First-principles data

CH3 adsorbed on Mo(110) precovered with 2.9 (CH3)3CN per nm² (1.75 nm² cell) was studied in rev-vdW-DF2, where its shortest bond from adsorbate C to surface Mo equals 2.27 Å and its longest C-H bond length within the adsorbate equals 1.13 Å.